Calculated properties

monoclinic RbPbH₂ in #5 by r2SCAN -> static dielectric constant 5.8
tetragonal LaLuCu₂O₂Se₂ in #99, -2.4% uniaxial strain along [100] by r²SCAN+D4 -> static dielectric constant 18.9
columbite TiO₂, -0.5% biaxial strain in the (001) plane by r2SCAN -> static dielectric constant 63.8 [lab value: unstrained TiO2 (rutile, P42/mnm): static permittivity 100 (static)]
rhombohedral Zn₂Al₃GaO₈ in #166 by PBEsol -> static dielectric constant 9.6